Simulation summary

CoPtNiAl3 (P4/mmm), Li_Ni, on 1 of 8 sublattice sites by DFT (r2SCAN) → cell parameter a 2.846 Å, c 18.59 Å, average distance from the dopant site to its 8 nearest neighbors 2.535 Å, volume change per atom 0.629 %
BeGaAlSe4 (I-4), V_Al^{0}, 56-atom cell, chemical potentials of the pure elements by SevenNet-l3i5 (machine-learned potential) → formation energy E_f 4.16 eV
HgZn2STe2 (P3m1), neutral Te vacancy (next to 3 Hg and 1 Zn), 24-atom cell, from the pure elements by r2SCAN+D3(BJ)-ATM+SOC (remark: doubtful: it includes the strain energy of another functional's geometry) → formation energy E_f 1.26 eV
Ga5Al3Sb8 (Cm), V_Sb^{0} (site 7 of 8), 48-site supercell by hybrid DFT (HSE06) → calculated E_gap (HOMO-LUMO) 0.000 eV
CsCuCoS2 (I-4m2), (100) surface plane, 3.8 Å thick by DFT-PBEsol (remark: doubtful) → spin polarisation of the electronic states near the Fermi level -37.47 %
Y3PdZn2 (P4/mmm), (110) surface plane, 5.0 Å thick by optB88-vdW → electron work function 3.37 eV
Sb6S4Te5 (Cm) by HSE06+D3(BJ) (remark: doubtful: the result may have an error that comes from the set-up or the analysis) → harmonic average of the effective mass of holes over crystal directions 0.239 m0
BaSrCaAg3O6 (Cm) by DFT (r2SCAN) → calculated band-gap energy 0.00 eV